Calculated properties

At the harmonic transition-state theory on optB88-vdW//rev-vdW-DF2 level, scission of surface-bound CCCCC into surface-bound CCCC and a carbon adatom on Mo(110) (remark: the same calculation in rev-vdW-DF2 missed its lab check on barriers) shows a decadic logarithm of the forward rate coefficient in s⁻¹ at 200 °C of 4.7, a decadic logarithm of the forward rate coefficient in s⁻¹ at 300 °C of 6.3, a decadic logarithm of the forward rate coefficient in s⁻¹ at 400 °C of 7.3 and a log10 of the reverse reaction rate per site in s⁻¹ at unit coverages and 300 °C of -0.4.
According to harmonic transition-state theory on r²SCAN+rVV10//rev-vdW-DF2, the reaction Al(CH3)3Cl* + RuCl3* → Al(CH3)2Cl* + Ru(CH3)Cl3* on Ru(0001) (remark: the same calculation in rev-vdW-DF2 missed its lab check on barriers; a bond is so stretched that an adsorbate may be little more than its pieces; the barrier may be far too high, as the path may not begin at the reactant's lowest pose; the path may not begin at the reactant's pose; only an estimate, as no saddle converged) has a log10 of the forward rate constant in s⁻¹ at 200 °C, per site at unit coverages of -2.9, a log10 of the forward rate constant in s⁻¹ at 300 °C, per site at unit coverages of 0.1 and a log10 of the forward rate constant in s⁻¹ at 400 °C, per site at unit coverages of 2.2.